Computed values

tetragonal Al₄Ni₃Rh (space group P4/mmm) / r²SCAN / second-order elastic constant C33 242.3 GPa / second-order elastic constant C44 129.4 GPa / Voigt-Reuss-Hill Poisson ratio ν_VRH 0.317
orthorhombic Nb₃Ta₅N₈ (space group Amm2) / MACE-MPA-0 (machine-learned potential) / Voigt–Reuss–Hill shear modulus 174.2 GPa / Young's modulus (Voigt–Reuss–Hill average) 448.3 GPa / Voigt-Reuss-Hill Poisson ratio ν_VRH 0.286 / aggregate compressional wave velocity VP 6.844 km s⁻¹ / polycrystalline shear wave velocity 3.744 km s⁻¹ / Debye temperature from elastic constants 562.0 K